{"formula": "Hf6CuIn2", "sg": "P-62m", "xc": "DFT (r2SCAN)", "density of states at the Fermi level with spin-orbit coupling [per eV per atom]": 0.72}
{"formula": "Pd2Au2Zn", "sg": "I4/mmm", "xc": "DFT (r2SCAN)", "density of states at the Fermi level with spin-orbit coupling [per eV per atom]": 0.26}
{"formula": "Tl5AmS4", "sg": "C2/m", "xc": "r2SCAN+rVV10", "density of states at the Fermi level with spin-orbit coupling [per eV per atom]": 0.45}
{"formula": "La3Ta2P2N4", "sg": "I4/mmm", "xc": "DFT (r2SCAN)", "density of states at the Fermi level with spin-orbit coupling [per eV per atom]": 0.16, "cohesive energy including spin-orbit coupling [eV atom⁻¹]": 6.32}
{"formula": "Sr2CuPtO6", "sg": "P21/c", "xc": "r2SCAN+U", "density of states at the Fermi level with spin-orbit coupling [per eV per atom]": 0.23}
{"formula": "Ca2Ni3PtAs4", "sg": "P-4m2", "xc": "DFT (r2SCAN)", "density of states at the Fermi level with spin-orbit coupling [per eV per atom]": 0.50}
{"formula": "PtPS4", "sg": "P-1", "xc": "r2SCAN+rVV10", "density of states at the Fermi level with spin-orbit coupling [per eV per atom]": 0.60, "cohesive energy including spin-orbit coupling [eV atom⁻¹]": 3.77}
{"formula": "Pd5AlI2", "sg": "I4/mmm", "xc": "r2SCAN+rVV10", "density of states at the Fermi level with spin-orbit coupling [per eV per atom]": 0.33}
{"formula": "BiInO4", "sg": "Cmmm", "xc": "DFT (r2SCAN)", "density of states at the Fermi level with spin-orbit coupling [per eV per atom]": 0.014}
{"formula": "Hf3NiPt2GaAl2", "sg": "Amm2", "xc": "DFT (r2SCAN)", "density of states at the Fermi level with spin-orbit coupling [per eV per atom]": 0.20}
{"formula": "MgIrSn2", "sg": "Cmcm", "xc": "DFT (r2SCAN)", "density of states at the Fermi level with spin-orbit coupling [per eV per atom]": 0.28}
{"formula": "TaWMn4", "sg": "P-3m1", "xc": "DFT (r2SCAN)", "density of states at the Fermi level with spin-orbit coupling [per eV per atom]": 0.72, "cohesive energy including spin-orbit coupling [eV atom⁻¹]": 4.67}
{"formula": "Nb10Sn7", "sg": "P-31m", "xc": "DFT (r2SCAN)", "density of states at the Fermi level with spin-orbit coupling [per eV per atom]": 0.67}
{"formula": "TaRuSi", "sg": "Ima2", "xc": "DFT (r2SCAN)", "density of states at the Fermi level with spin-orbit coupling [per eV per atom]": 0.58, "cohesive energy including spin-orbit coupling [eV atom⁻¹]": 6.77}
{"formula": "BaSrSb2As2", "sg": "Pm", "xc": "r2SCAN+rVV10", "density of states at the Fermi level with spin-orbit coupling [per eV per atom]": 0.29}
{"formula": "VRhPtZn", "sg": "P4mm", "xc": "DFT (r2SCAN)", "density of states at the Fermi level with spin-orbit coupling [per eV per atom]": 0.38, "cohesive energy including spin-orbit coupling [eV atom⁻¹]": 4.68}